Simulation summary

Formula & Symmetry & Functional & Distance to the convex hull [meV atom⁻¹] & Density ρ [g cm⁻³] \\
\hline
K$_2$UPuO$_6$ & Fm$\bar{3}$m, #225 & r²SCAN+U & 46 & 6.81 \\